First-principles data

At the PBEsol level, Si: the Si(001) surface with 1 B, 1 Cl and 2 H added, structure 9fad98 shows an energy relative to the starting structure of -2.71 eV.

According to PBEsol, HfO2: polar orthorhombic HfO2 with 2 La and 2 H added, and 2 Hf and 1 O removed, in charge state −2, structure aad345 has an energy relative to the starting structure of -0.68 eV.